Simulation summary

With r2SCAN+rVV10, we obtain for a (120) slab of ordered Pd2In0.5Al0.5 (Pmn21) a surface energy per unit area of 1.64 J m-2.
Calculations on Fe2HfSi2 (I4/mmm) with DFT-r2SCAN yield a G of 78 GPa and a Young's modulus of elasticity of 203 GPa.
With DFT-HSE06, we obtain for magnesium ferrite (C2221) a calculated bandgap of 3.11 eV.
Calculations on a (01-12) slab of CoFe3Sc2 (R-3m) with DFT-r2SCAN yield a surface energy per unit area of 2.21 J m-2.
With r2SCAN+rVV10, we obtain for ordered Cs0.5Li0.5GaTeSe (P21/m) an elongation of the equilibrium morphology of 1, a fractional area of the dominant set of symmetry-equivalent faces on the Wulff polyhedron of 32 %, a Wulff-averaged surface energy of 0.29 J m-2, an energy of formation for a particle 5 nanometres in size of -0.832 eV per atom and an equilibrium morphology sphericity of 0.89.
Calculations on β-dialuminium titanium pentaoxide with DFT-r2SCAN yield a net magnetic moment μ of 0.00 μB/atom.
Calculations on Y32ON31 (Pm-3m) (no spin) with DFT-r2SCAN yield a cell volume per atom of 14.6 Å³ per atom.
Calculations on Be7C2N2 (P-4m2) with DFT-HSE06 yield a calculated direct gap E_g^dir of 2.65 eV.